DFT results

Task: estimate the r²SCAN result for W₂Fe₆C (space group Pmmm).
Answer: E_f 0.07 eV atom⁻¹

Q: What does r²SCAN+rVV10 give for Ge₂SiS₆ (space group C2/c)?
A: The mean atomic volume is 24.2 Å3/atom.

Task: estimate the r²SCAN result for LiTaWN₄ (space group P1̄).
Answer: magnetic moment 0.00 μB/atom

Q: What does r²SCAN+rVV10 give for RuSbTe₄ (space group P2/m)?
A: The mean atomic volume is 27.6 Å3/atom.

Task: estimate the r²SCAN+U result for T′-Nd2CuO4 (space group I4/mmm).
Answer: bulk elastic modulus 150 GPa

Task: estimate the r²SCAN+rVV10 result for MoNSeO₇ (space group P1).
Answer: magnetic moment 0.00 μB/atom

Task: estimate the r²SCAN+U+rVV10 result for MnRuO₃(SO₄) (space group P1̄).
Answer: E_f -1.45 eV atom⁻¹

Task: estimate the r²SCAN result for Mg₂VO₄ (space group P2₁/m) (remark: the magnetic order is undecided).
Answer: magnetic moment 0.14 μB/atom